1. MnNi2Zn (space group I4/mmm): HLE17 calculated band gap 0.00 eV
2. PtSiS (space group Pca2$_1$, No. 29): WC (remark: doubtful: it includes the strain energy of another functional's geometry) formation enthalpy -0.80 eV/atom